Simulation summary

At the r²SCAN level, Ca12Sn3SiO4 (P4/mmm) (remark: doubtful: the cell and its end members may not have kept one structure) shows an energy of mixing from Ca3SiO and Ca3SnO in the Pnma structure of 3.594 meV/atom.